Simulation summary

Si4O5N2 on Si(001), Si dangling bond (backed by three Si, a model of the Pb1 centre) near the interface, 1.0 Å into the Si from interface 2, total charge +1, reaction: Si-H → bare Si + H in a nearby bond by HISS (remark: one path at one site in one model; the products have a lower arrangement; the same calculation in HSE06 missed its lab check) → energy of the final state relative to the neutral passivated site alone and a hole at the valence edge of Si 1.73 eV
Si dangling bond back-bonded to three Si atoms near the interface of a Si(001)/SiO₂/HfO₂ stack, 0.4 Å into the Si from interface 1, the upper (001) face of Si against SiO2, total charge +1, reaction: Si-H → bare Si + H in a nearby bond by HISS (remark: one path at one site in one model; the products have a lower arrangement; the same calculation in HSE06 missed its lab check) → energy of the final state relative to the neutral passivated site alone and a hole at the valence edge of Si 1.56 eV